First-principles data

crystal  space group  system  theory  result
hexagonal Ni3SnBi  P-6m2  -  MACE-MPA-0 (machine-learned potential)  formation energy from the elements 0.01 eV/atom
monoclinic HfTaVSi6  P2  -  PW91  calculated band gap 0.00 eV
orthorhombic W3Re  Immm  uniaxial strain ε = -1.6% along [010]  PET-OMat-S (machine-learned potential)  volume 15.8 Å3/atom
monoclinic ordered Ge0.5Si2.5N4  Pm  uniaxial strain ε = +1% along [010]  DFT (PBE)  longest Ge bond length in the first coordination shell 1.847 angstrom; average strain perpendicular to the loading direction -0.183 %